We ran HSE on CuBe2AlS4 [I-4, No. 82] and found that its calculated minimum direct energy gap is 3.45 eV.
We ran HSE on HfAs2S2 [R-3m, No. 166] and found that its calculated minimum direct energy gap is 1.46 eV.
When LiZn3AlO8H8Br4Cl2 [P1] is calculated with HSE, the calculated minimum direct energy gap is 2.82 eV and the calculated energy gap including spin-orbit interaction is 2.66 eV.
We ran HSE on Mg5SeS4 [R3m] and found that its calculated minimum direct energy gap is 3.73 eV, its calculated energy gap including spin-orbit interaction is 3.60 eV, its mass density is 2.33 g/cc and its ΔE vs. competing phases is 25 meV/atom.
When InPS [Pnma, No. 62] is calculated with HSE, the calculated minimum direct energy gap is 1.39 eV.
When (SF3)(BF4) [Pnma, No. 62] is calculated with HSE06+D3, the calculated minimum direct energy gap is 6.84 eV, the mass density is 2.37 g/cc and the ΔE vs. competing phases is 38 meV/atom.
When GaSiAsSe [P-3m1] is calculated with HSE, the calculated minimum direct energy gap is 1.59 eV.
We ran HSE on BaSr3Si2O8 [P2_1, No. 4] and found that its calculated minimum direct energy gap is 6.44 eV.